In$_2$Ga$_2$N$_3$As (Cm), (010) face, d$_{slab}$ = 8.5 Å by HSE06 → computed band gap 0.87 eV
TaPt8 (I4/mmm) by WC → computed band gap 0.00 eV
TaNb$_2$Si$_2$ (P4/mbm) by WC → computed band gap 0.00 eV
Y$_6$BS$_5$ (C2/m), (010) face, d$_{slab}$ = 11.6 Å by HISS → computed band gap 0.00 eV
Ni4ZnAl3 (P4/mmm), (110) surface, 10.1 Å film by AM05 → computed band gap 0.00 eV
Y$_5$RuAg$_4$ (P4/mmm) by HSE12s → computed band gap 0.00 eV
Ti$_2$ZrMoC$_4$ (R3m), (11$\bar{2}$0) face, d$_{slab}$ = 4.7 Å by HSE06 → computed band gap 0.00 eV
Ca$_3$HfZr$_2$N$_6$ (C2/m), (100) face, d$_{slab}$ = 14.1 Å by HSEsol → computed band gap 1.47 eV
MgAg$_2$SnSe$_4$ (C2) by PBE0 → computed band gap 1.99 eV
Zr6CN2 (P-31m) by HSE06 → computed band gap 0.00 eV
LiTlSe2 (I-42d), (110) surface, 10.5 Å film by WC → computed band gap 1.22 eV
Y$_2$TeS (R3m), (11$\bar{2}$0) face, d$_{slab}$ = 9.9 Å by WC → computed band gap 0.00 eV
Hf$_2$Mn$_3$Ge (P6$_3$/mmc), (10$\bar{1}$0) face, d$_{slab}$ = 8.5 Å by HSE06 → computed band gap 0.00 eV
Sc$_5$CoGa$_4$ (P4/mmm), (110) face, d$_{slab}$ = 4.5 Å by HSE06 → computed band gap 0.00 eV
La$_3$P$_2$ (R$\bar{3}$m), (11$\bar{2}$0) face, d$_{slab}$ = 6.2 Å by HSE06 → computed band gap 0.00 eV
InGa3N3As (Cm), (010) surface, 7.0 Å film by PBEsol → computed band gap 0.66 eV